Calculated properties

four-layer hexagonal barium ruthenate, biaxial ε∥ = +3%, (0001) plane by GGA-PBE (remark: doubtful) => DOS within ~0.4 eV of EF 0.628 states/eV per atom
PdNi2 (space group I4/mmm), spins ferromagnetic by GGA-PBEsol => DOS within ~0.4 eV of EF 1.520 states/eV per atom, spin polarization near the Fermi level -66.50 %, highest spin moment of any atom 0.781 μ_B
trigonal Si3C (space group No. 156) by GGA-PBEsol => DOS within ~0.4 eV of EF 0.229 states/eV per atom
hexagonal Co2Al5 (space group No. 194), biaxial ε∥ = +1.6%, (0001) plane by GGA-PBEsol => DOS within ~0.4 eV of EF 0.295 states/eV per atom, strain energy Es 6.135 meV per atom, avg. in-plane stress (+ = tension) 4.557 GPa
NbW3O8 (space group Cmmm), +1.5% uniaxial strain along [001] by GGA-PBEsol (remark: doubtful: the cells may differ in a second way, such as a distortion that only some of them made, so their differences needn't come from the stated change) => DOS within ~0.4 eV of EF 0.383 states/eV per atom, strain energy Es 27.61 meV per atom, uniaxial stress (tension positive) 5.858 GPa
TaNbN2 (space group P-6) by GGA-PBEsol => DOS within ~0.4 eV of EF 0.126 states/eV per atom
orthorhombic HfZrMo2N4 (space group No. 25), ordered Pmm2 structure with 62% unlike-atom pairs by GGA-PBE => DOS within ~0.4 eV of EF 0.327 states/eV per atom
tetragonal thallium monotelluride (space group No. 140), biaxial ε∥ = +2%, (100) plane by r²SCAN (remark: doubtful) => DOS within ~0.4 eV of EF 0.260 states/eV per atom
CaPt2Al9 (space group P6/mmm), +2% biaxial strain in the (0001) plane, other dimensions held by GGA-PBEsol => DOS within ~0.4 eV of EF 0.353 states/eV per atom
Nb2S3Se (space group P3m1), P3m1 order with 20% unlike pairs by GFN1-xTB (tight binding) => DOS within ~0.4 eV of EF 1.020 states/eV per atom
orthorhombic TaIr3O8 (space group No. 65), uniaxial [001] strain of -2.25%, laterally clamped by GGA-PBE (remark: doubtful: the average over energy may be far from the value at the Fermi level itself, and can even change the other way) => DOS within ~0.4 eV of EF 0.341 states/eV per atom
monoclinic TaNb3S8 (space group No. 10), biaxial ε∥ = -2%, (001) plane by PBE+D3(BJ) => DOS within ~0.4 eV of EF 0.450 states/eV per atom, strain energy Es 10.10 meV per atom, avg. in-plane stress (+ = tension) -4.202 GPa
hexagonal NbW3S8 (space group No. 187) by rSCAN (remark: doubtful) => DOS within ~0.4 eV of EF 0.181 states/eV per atom
HfZrMo4N6 (space group P312), -1% biaxial strain in the (0001) plane by GGA-PBEsol => DOS within ~0.4 eV of EF 0.309 states/eV per atom, strain energy Es 4.336 meV per atom, avg. in-plane stress (+ = tension) -6.750 GPa
rhombohedral FeNiO2 (space group No. 166) by DFT-LDA => DOS within ~0.4 eV of EF 1.142 states/eV per atom, spin polarization near the Fermi level -60.19 %, highest spin moment of any atom 3.600 μ_B
Hf2ZrNbO8 (space group Amm2), +1% biaxial strain in the (010) plane by GGA-PBEsol (remark: doubtful: the average over energy may be far from the value at the Fermi level itself, and can even change the other way) => DOS within ~0.4 eV of EF 0.302 states/eV per atom